Computed values

Sodium at the ruthenium position (NaRu) in rutile RuO2 (1 out of 8) was studied in GGA-PBEsol, where its density of states N(E) averaged over approximately E_F ± 0.4 eV equals 0.562 states/eV per atom.
Nitrogen at the carbon position (NC) (site 2 of 4) in TiTa2C3 (Pmmm, #47) (with 16.7% nitrogen) was studied in r²SCAN, where its density of states N(E) averaged over approximately E_F ± 0.4 eV equals 0.319 states/eV per atom.
Bi substituting for Se (site 2 of 4) in TiMo3Se4Te4 (P3m1) (1 in 12) was studied in LDA, where its calculated HOMO-LUMO gap equals 0.000 eV.
Within r²SCAN, Zr4MgN5 (I4/m, #87) (remark: doubtful) is found to have a formation enthalpy of -1.9 eV/atom.
Within PET-OMat-S (machine-learned potential), Sn2MnZr6 (P-62m, #189) is found to have a G_VRH of 49.65 GPa, an E_Hill of 128.3 GPa, a stiffness matrix element C11 of 170.0 GPa, a stiffness matrix element C12 of 71.49 GPa, a stiffness matrix element C13 of 79.53 GPa and a stiffness matrix element C33 of 129.5 GPa.
Within r²SCAN, InAl3Ga4As6Sb2 (Cm, #8) is found to have a conduction-band effective mass of 0.08 mₑ.
Mn substituting for Mo in TaWMo2N4 (P-3m1) (1 in 8) was studied in GGA-PBEsol, where its density of states N(E) averaged over approximately E_F ± 0.4 eV equals 0.382 states/eV per atom, its DOS spin polarization near E_F equals 10.19 %, its total spin magnetic moment of the cell equals 2.805 μ_B and its largest atomic spin magnetic moment equals 2.687 μ_B.
Within HSE, tin at the arsenic position (SnAs) (site 2 of 2) in In4As3Sb (I-42m, #121) (1 out of 12) is found to have a calculated HOMO-LUMO gap of 0.000 eV and a largest atomic spin magnetic moment of 0.206 μ_B.
Within SG4, Nb4InSiC2 (P-6m2) is found to have a density of states N(E) averaged over approximately E_F ± 0.4 eV of 0.447 states/eV per atom.
Within GGA-PBEsol, the Ga3ZnY2(11-20) surface (P3m1, #156) (film thickness 4.3 Å) is found to have a density of states N(E) averaged over approximately E_F ± 0.2 eV of 0.868 states/eV per atom.
Within r²SCAN, Pd2ZrO6 (P-31m, #162) is found to have an atomic volume of 11 Å^3/atom.
Ga2IrV3Zr2 (Imm2, #44) was studied in HSEsol, where its net magnetization equals 0.8 μB/atom.
the SnAu2Gd2(100) surface (P4/mbm, #127) (film thickness 3.9 Å) was studied in GGA-PBEsol, where its surface formation energy equals 1.2 J/m².
Within SevenNet-0 (machine-learned potential), AlHf2N (R-3m, #166) (remark: without LO-TO splitting) is found to have a maximum zone-center phonon frequency (no LO-TO splitting) of 417 1/cm.
Within WC, the SnPb4Se2Te3(100) surface (I4mm, #107) (film thickness 4.4 Å) (remark: doubtful: it includes the strain energy of another functional's geometry) is found to have a surface formation energy of 0.3 J/m².
A neutral rubidium vacancy (VRb) in AgPdRb2F6 (I4/mmm, #139) (relative to the pure elements, supercell of 30 atoms) was studied in r²SCAN (remark: doubtful: it includes the strain energy of another functional's geometry), where its energy of formation equals 4.1 eV.
the InYSe3(100) surface (P21/m, #11) (film thickness 20.9 Å) was studied in HSE, where its calculated minimum vertical band gap equals 2.481 eV.
InYN2 (Pmmm, #47) was studied in GGA-PBEsol, where its atomic volume equals 13 Å^3/atom.
Neutral interstitial gallium (Ga_i) in Ga4TeSe3 (P21/m, #11) (relative to the pure elements, supercell of 32 atoms) was studied in rVV10, where its energy of formation equals 1.1 eV.
Within HSE, AuPd2Mn (P4/mmm, #123) is found to have a density of states N(E) averaged over approximately E_F ± 0.4 eV of 0.252 states/eV per atom, a DOS spin polarization near E_F of -4.38 % and a largest atomic spin magnetic moment of 4.523 μ_B.
Within GGA-PBEsol, ReK2RbO4 (I-4, #82) is found to have a G_VRH of 14.31 GPa, an E_Hill of 37.37 GPa, a stiffness matrix element C11 of 79.17 GPa, a stiffness matrix element C12 of 26.68 GPa, a stiffness matrix element C13 of 23.33 GPa and a stiffness matrix element C33 of 27.85 GPa.
Within GGA-PBEsol, Ni2PdSi2 (P4/mbm, #127) is found to have a stiffness matrix element C33 of 261.7 GPa, a stiffness matrix element C44 of 64.07 GPa, a Hill-averaged Poisson ratio of 0.341, a longitudinal sound speed in the polycrystalline material of 6.223 km/s, a transverse wave speed c_T in a polycrystalline solid of 3.056 km/s and an elastic Debye temperature θ_D of 448.5 K.
Within HSE, Te substituting for I in a sheet of CdI2 (1 in 24) is found to have an ionization energy of 6.6 eV.
The (11-20) surface of Ti4C2SbP (P-6m2) (7.9 Å film) was studied in r²SCAN, where its surface formation energy equals 2.0 J/m².